First-principles data

With DFT (r2SCAN), we obtain for monoclinic intermetallic La₃Zn₃Ga₈ (space group #12) a plasma frequency of 4.02 eV, a rms Fermi velocity of 6.21 ×10⁵ m/s, a resistivity times mean free path of 20.1 ×10⁻¹⁶ Ω m², a lowest plasma frequency of 3.19 eV, a highest plasma frequency of 4.57 eV and a resistivity times mean free path along best axis of 16.0 ×10⁻¹⁶ Ω m².
Calculations on Rh6Ir2Pt (space group C2/m) with DFT (r2SCAN) yield an elastic constant (C46) of -0.6 GPa.
With r²SCAN+rVV10, we obtain for tetragonal manganese tin selenide (MnSn₄Se₅) (space group #79) a nearest neighbours (Mn–Se) of 2.68 Å and a nearest neighbours (Sn–Se) of 2.85 Å.
With r²SCAN+U, we obtain for monoclinic HgMnSe₂O₈ (space group #12) a field gradient Vzz (Mn) of -2.43 ×10²¹ V/m², a field gradient's asymmetry (Mn) of 0.34, a quadrupole coupling size (Mn) of 19.4 MHz, a highest NQR line (Mn) of 5.70 MHz, a field gradient Vzz (Se) of 1.43 ×10²¹ V/m² and a field gradient's asymmetry (Se) of 0.93.